PBEsol predicts that LiCoBr4 (I-4) has a longitudinal sound velocity v_l (polycrystalline) of 1.851 km/s, an aggregate shear-wave velocity V_S of 1.004 km/s and a θ_D from elastic constants of 109.0 K.

PBEsol predicts that B3N2As (C222) has a longitudinal sound velocity v_l (polycrystalline) of 10.78 km/s, an aggregate shear-wave velocity V_S of 6.848 km/s and a θ_D from elastic constants of 1114 K.